Computed values

| compound | space group | case | functional | remark | WF [eV] |
|---|---|---|---|---|---|
| PdNiGeSi | - | (010)-cut slab, thickness ≈ 12 Å, indices referred to the ordered cell, Sn substituted for the outermost Ge | DFT (PBE) | - | 4.38 |
| AgCuNiSn | - | (110)-cut slab, approx. thickness 9 Å, In instead of the outermost Sn | r2SCAN+SOC | - | 4.49 |
| monoclinic TaWS2Se2 | Cm, #8 | free-standing 2D crystal, 1L | DFT-LDA | - | 5.82 |
| ScAg | - | (110) film, about 10 Å thick | r2SCAN+rVV10 | - | 3.79 |
| monoclinic TaVH (010) surface | Cm, #8 | 4.8-Å-thick slab | DFT (PBE) | - | 3.64 |
| Y2PtPdBi2 | R3m | (11-20) surface, 9.4 Å film | DFT (PBEsol) | - | 3.62 |
| Au5CuSn6 | P-3m1 | (10-10) surface, 7.5 Å film | DFT (r2SCAN) | - | 4.34 |
| Bi2Sb2S3Te3 | - | point defect Sn_{Bi} in a sheet, 1 of 4 replaced | DFT (r2SCAN) | doubtful | 5.17 |